First-principles data

We ran r2SCAN meta-GGA on CsClF6 (R-3) (remark: without LO-TO splitting) and found that its top optical phonon is 579 cm-1.
When PbCd3S4 (Cm) is calculated with r2SCAN meta-GGA (remark: without LO-TO splitting), the top optical phonon is 307 cm-1.
When Y2In2GaN5 (R-3m) (-1.5% biaxial strain in the (10-10) plane) is calculated with r2SCAN meta-GGA (remark: without LO-TO splitting), the top optical phonon is 612 cm-1.
We ran GGA-PBEsol on In7AlSb8 (R3m) (remark: without LO-TO splitting) and found that its top optical phonon is 301 cm-1.
We ran GGA-PBEsol on BaSrCa3Te5 (Cm) (remark: without LO-TO splitting) and found that its top optical phonon is 187 cm-1.
When AgNCO (Cmcm) is calculated with r2SCAN+D3(BJ) (remark: without LO-TO splitting), the top optical phonon is 2182 cm-1.
When AsSeCl (P3m1) (at 4 GPa) is calculated with r2SCAN+D3(BJ) (remark: without LO-TO splitting), the top optical phonon is 294 cm-1.
When Ag4SiGeSe6 (Cm) is calculated with GGA-PBEsol (remark: without LO-TO splitting), the top optical phonon is 418 cm-1.
When Pt3Rh (Pm-3m) is calculated with optB86b-vdW (remark: without LO-TO splitting), the top optical phonon is 205 cm-1.
When Ag2PtCuAl2 (C2) is calculated with HSE06 hybrid DFT (remark: without LO-TO splitting), the top optical phonon is 442 cm-1.
We ran r2SCAN meta-GGA on CdPb3S3Se (R3m) (on the lattice of CdHg3S3Se) (remark: doubtful: a control may not isolate what it is meant to, or may not be quite as described; without LO-TO splitting) and found that its top optical phonon is 316 cm-1.
When AgGa7 (Fm-3m) is calculated with HSE12 (remark: without LO-TO splitting), the top optical phonon is 162 cm-1.
We ran DFT-LDA on ZnO (P63mc) (remark: without LO-TO splitting) and found that its top optical phonon is 562 cm-1.
We ran PET-MAD-S 1.6 (machine-learned potential) on TiTa4NbC6 (P3m1) (remark: without LO-TO splitting) and found that its top optical phonon is 643 cm-1.
When WCoAl5 (P4/mmm) is calculated with GGA-PBEsol (remark: without LO-TO splitting), the top optical phonon is 388 cm-1.
When BeCdSn2Sb4 (I-4) is calculated with r2SCAN meta-GGA (remark: without LO-TO splitting), the top optical phonon is 445 cm-1.